bare TiN(100), surface Ti atom (bonded to 5 N, and to Cl of the adsorbate; 0.1 Å above the adsorbate-free surface's top heavy atom) beside the adsorbed product of the step BCl3 → BCl2* + Cl*, coverage 0.86 per nm² | RPBE ΔSCF on r2SCAN+rVV10 geometries (remark: its lab check passed, but had no case like this; its calibration, in a metal, may not carry over; the product may have lower forms) | binding energy of the Ti 2p3/2 photoemission line (zero at the Fermi level, calibrated using one measured line): 455.20 eV